| Crystal | Case | Functional | Remark | Minimum pseudocubic lattice parameter [Å] | Middle pseudocubic lattice parameter [Å] | Longest pseudocubic axis [Å] |
|---|---|---|---|---|---|---|
| orthorhombic Pca2₁ Hf0.5Zr0.5O2 | on a (011) polar-phase template at -1% epitaxial strain, in its own energetically favored orientation, one Hf16Zr16O64 quasirandom configuration | r²SCAN | not checked against measurements | 5.052 | 5.072 | 5.214 |
| monoclinic (P21/c) HfO2 with Nd on 6.25% of the cation sites and compensating vacancies on 1.56% of the O sites | clamped to the polar phase's (001) plane at 0% biaxial strain, in its own lowest orientation, one quasi-random Hf30Nd2O63 cell | DFT-LDA | not checked against measurements | 5.000 | 5.206 | 5.224 |
| monoclinic P21/c Hf0.5Zr0.5O2 co-doped with Y (9.38%) and V (9.38%) on the cation sublattice | 0 GPa, Hf13Zr13Y3V3O64 quasirandom supercell, single configuration | HSE | not checked against measurements | 5.134 | 5.157 | 5.372 |
| monoclinic (P21/c) Hf0.25Zr0.75O2 with Ti on 6.25% of the cation sites | stress-free, one quasi-random Zr23Hf7Ti2O64 cell | DFT-LDA | not checked against measurements | 5.057 | 5.153 | 5.221 |
| La/Mo co-doped tetragonal Hf0.5Zr0.5O2 (P42/nmc) with 12.5% La and 6.25% Mo on the cation sites | 0 GPa, Hf13Zr13La4Mo2O64 quasirandom supercell, single configuration | r2SCAN+rVV10 | not checked against measurements; the tetragonal cell is distorted, and is tetragonal only on average | 5.146 | 5.152 | 5.314 |
| polar Pca2₁ HfO2 containing Al on 12.5% of cation sites together with compensating O-site vacancies on 3.12% of O sites | on a (111) polar-phase template at 0% epitaxial strain, in its own energetically favored orientation, one Hf28Al4O62 quasirandom configuration | GGA-PBEsol | not checked against measurements | 4.968 | 5.019 | 5.242 |
| antipolar orthorhombic Pbca Hf0.5Zr0.5O2 with a lutetium cation fraction of 6.25% and a compensating oxygen-vacancy concentration of 1.56% of O sites | on a (111) polar-phase template at +2% epitaxial strain, in its own energetically favored orientation, one Hf15Zr15Lu2O63 quasirandom configuration | DFT-LDA | not checked against measurements | 5.028 | 5.079 | 5.233 |
| anion-doped polar o-Hf0.5Zr0.5O2 with 3.12% of the anion sites occupied by N and 1.56% of the O sites vacant as charge compensation | on a (111) polar-phase template at 0% epitaxial strain, in its own energetically favored orientation, one Hf16Zr16O61N2 quasirandom configuration | GGA-PBEsol | not checked against measurements | 5.037 | 5.073 | 5.247 |
| polar Pca2₁ HfO2 containing Er on 6.25% of cation sites together with compensating O-site vacancies on 1.56% of O sites | on a (111) polar-phase template at -2% epitaxial strain, in its own energetically favored orientation, one Hf30Er2O63 quasirandom configuration | r2SCAN+rVV10 | not checked against measurements | 5.008 | 5.039 | 5.195 |
| antipolar orthorhombic Pbca Hf0.5Zr0.5O2 with a europium cation fraction of 12.5% and a compensating oxygen-vacancy concentration of 3.12% of O sites | 0 GPa, Hf14Zr14Eu4O62 quasirandom supercell, single configuration | r2SCAN+rVV10 | not checked against measurements | 5.075 | 5.139 | 5.271 |
| antipolar Pbca ZrO2 co-doped with 3.12% Al on the cation sublattice and 1.56% H on the anion sublattice | 0 GPa, Zr31AlO63H quasirandom supercell, single configuration | DFT-LDA | not checked against measurements | 4.977 | 5.014 | 5.195 |
| polar Pca2₁ HfO2 containing La on 6.25% of cation sites together with compensating O-site vacancies on 1.56% of O sites | on a (001) polar-phase template at +3% epitaxial strain, in its own energetically favored orientation, one Hf30La2O63 quasirandom configuration | DFT-LDA | not checked against measurements | 4.909 | 5.153 | 5.368 |